Simulation summary

Calculations on the (311) facet of silicon (No. 227) (18.0 Å thick slab, stepped cut, 7.69 × 13.33 Å surface cell, γ = 73°, Si atom 0.42 Å below the topmost atom on one of the two faces) with r2SCAN yield a Bader charge of 0.19 e and a shortest Si-Si distance of 2.424 Å.
Calculations on the (311) facet of titanium nitride (No. 225) (15.3 Å slab, with a stepped cut in a cell of 5.18 × 5.98 Å at 107°, for the N atom 1.08 Å below the outermost atom) with r2SCAN (remark: r2SCAN probably overstates the clean faces' magnetism) yield a Bader charge of -1.80 e and a shortest N-Ti distance of 2.071 Å.
Calculations on the (210) facet of magnesium oxide (No. 225) (15.9 Å slab, cut between atomic planes 0.94 Å apart, with Mg and O outermost on both sides, reconstructed in a cell of 4.20 × 9.38 Å, for the O atom 0.92 Å below the outermost atom) with r2SCAN yield a Bader charge of -1.67 e and a shortest O-Mg distance of 1.986 Å.
With r2SCAN, we obtain for the (100) facet of nickel monosilicide (No. 62) (MnP-type structure, axes b < a < c, 15.3 Å slab, cut between atomic planes 0.87 Å apart, with Ni outermost on one side and Si on the other, reconstructed in a cell of 5.56 × 6.69 Å, on the side cut with Si outermost, for the outermost Si atom) (remark: r2SCAN probably overstates the clean faces' magnetism) a Bader charge of 0.27 e and a shortest Si-Si distance of 2.312 Å.